{"compound": "rhombohedral SrAuH3", "space_group": "R3m", "method": "SG4", "E_form [eV per atom]": -0.29}